| Compound | Symmetry | System | Method | Lowest optical phonon at the zone centre (negative if imaginary) [cm⁻¹] |
|---|---|---|---|---|
| Hf2ZrTaO8 | Pmm2 | - | MACE-MPA-0 (machine-learned potential) | 25.45 |
| HfZr | P-6m2, no. 187 | +2% biaxial strain in the (0001) plane | DFT (r2SCAN) | 97.09 |
| TlIrCrO6 | P312 | - | SevenNet-0 (machine-learned potential) | 66.48 |
| Pt3Ag5 | Cmmm | - | EAM (force field) | 63.94 |